Q: What does r2SCAN give for GaAl3B2P6 in P3m1, #156?
A: The atomic volume is 17.5 Å³/atom.

Task: estimate the r2SCAN result for In3GaN3Sb in R3m, #160 (remark: without LO-TO splitting).
Answer: top zone-centre optical mode 617 cm^-1